Task: estimate the rev-vdW-DF2 result for the decomposition of surface-bound CH3CH2I to surface-bound CH2CH2I and H on Ru(0001) with 9.8 coadsorbed O atoms per nm² (1.02 nm² of surface per periodic cell) (remark: this method missed its lab check on clean surfaces' barriers; the barrier may be too high, as the path starts above the reactants' lowest state; the clean surface's value is doubtful).
Answer: energy of the transition state less that on the clean surface, both relative to the gas 1.33 eV

Q: What does rev-vdW-DF2 give for the reaction Ir(EtCp)(cod)* → Ir(EtCp)* + cod* on Ir(111) precovered with 0.6 (EtCp) per nm² (1.61 nm² cell, cod: 1,5-cyclooctadiene) (remark: this method missed its lab check on clean surfaces' barriers; a lower path, on which other bonds change too, may exist; DFT didn't follow the whole path; it binds differently on the clean surface; the clean surface's value is doubtful)?
A: The energy of the transition state less that on the clean surface, both relative to the gas is 0.36 eV.

Task: estimate the r2SCAN+rVV10//rev-vdW-DF2 result for Mo((CH3)3CN)2Cl2* → Mo((CH3)3CN)Cl2* + (CH3)3CN* on Mo(110) with 24.0 B nm⁻² preadsorbed (1.75 nm² of surface per periodic cell) (remark: the same calculation in rev-vdW-DF2 missed its lab check on clean surfaces' barriers; the barrier may be far too high, as the path may not begin at the reactant's lowest pose; the search may have missed a lower arrangement of the layer; the clean surface was searched harder than the layer).
Answer: energy of the transition state less that on the clean surface, both relative to the gas 4.47 eV

Task: estimate the rev-vdW-DF2 result for H2O2* → 2 OH* on Rh(111) with 1.9 EtCp/nm² preadsorbed (1.57 nm² of surface per periodic cell) (remark: this method missed its lab check on clean surfaces' barriers; the clean surface's cell may differ in width; the clean surface's value is doubtful; the top lies below the separated reactants or products).
Answer: energy of the transition state less that on the clean surface, both relative to the gas -0.08 eV